Calculated properties

[r²SCAN] SrSbBiO6 [P312], +1.5% uniaxial strain along [11-20]: calculated smallest direct gap = 2.413 eV
[PET-MAD-S 1.6 (machine-learned potential)] Ga3AlSbAs3 [Amm2, no. 38]: shear modulus (Hill average) = 37.64 GPa, Young's modulus (Hill average) = 93.90 GPa, Poisson's ratio (Hill average) = 0.247, Vickers hardness (empirical estimate) = 5.683 GPa, longitudinal speed of sound in a polycrystal = 4.745 km/s, transverse speed of sound in a polycrystal = 2.749 km/s